r2SCAN on HSE06 geometries predicts that the point defect Mn_Zr in baddeleyite (ZrO2) (spin-3/2 center with charge 0 and roughly C1 symmetry) has a spin population summed over all Mn atoms of 2.93 electrons, a spin population summed over all O atoms of 0.04 electrons and a spin population summed over all Zr atoms of 0.03 electrons.
PBEsol on HSE06 geometries predicts that Mn incorporated on the Y sublattice in cubic Y$_{2}$O$_{3}$ [Ia-3, #206] (+1 charge state, spin-3/2, at the Y site with 6 O neighbors at an average distance of 2.28 Å, near-S$_{6}$ symmetry) has a spin population summed over all Mn atoms of 2.87 electrons, a spin population summed over all O atoms of 0.10 electrons and a spin population summed over all Y atoms of 0.03 electrons.